First-principles data

1. W (space group Pm-3n), Zn migration by the vacancy mechanism, on W's site, paired with a vacancy of W: optB86b-vdW on r²SCAN geometries (remark: the same calculation in r2SCAN missed its lab check on differences between solutes) Q with thermal equilibrium vacancies 6.23 eV, activation energy of diffusion at a fixed vacancy concentration 2.62 eV